crystal & system & theory & remark & isotropic ¹³C hyperfine coupling a [MHz] & axial ¹³C hyperfine coupling b (A∥ = a + 2b) [MHz] & net spin on the atom (in its Voronoi cell) [electrons] & net s spin on the atom (in its PAW sphere) [electrons] & net p spin on the atom (in its PAW sphere) [electrons] \\
\hline
cubic diamond (C) & (Ge_C–O_C) defect complex, charge +1, spin 1/2, about Cs symmetry, nucleus: C with 4 C at 1.53 to 1.54 Å, 3.7 Å from the atom with the most spin, mean of 2 alike & HSE06 & - & 11.4 & 1.53 & 0.011 & 0.002 & 0.006 \\
4H-SiC & point defect Au_Si, 4H polytype, charge -1, spin 1, on the hexagonal site of Si, about Cs symmetry, nucleus: C with 4 Si at 1.87 to 1.89 Å, 4.78 Å from the atom with the most spin, mean of 4 alike & HSE06 & the ground state is unsure & 7.44 & 2.21 & 0.038 & 0.003 & 0.023 \\